Simulation summary

[r2SCAN+rVV10] Rb₄CaCl₆ (R3̄c, no. 167): CBM effective mass = 0.46 m0